DFT results

Q: What does PBEsol+D3(BJ) give for Ga2AlP2As in P3m1 (+3.6% biaxial strain in the (0001) plane)?
A: The V/N is 22 Å³ per atom.

Q: What does DFT-HSE06 give for Al₂O₃ (alumina) in R3̄, rhombohedral?
A: The theoretical energy gap is 7.9 eV.
As measured, Al2O3 (phase not stated) has a band gap of 8.8 eV.

Q: What does WC give for AlInLi₂Se₄ in I4̄, tetragonal?
A: The formation energy per atom is -1.0 eV per atom.

Q: What does DSH give for In2ScAl2N5 in R3m?
A: The theoretical direct gap Eg,dir is 2.551 eV.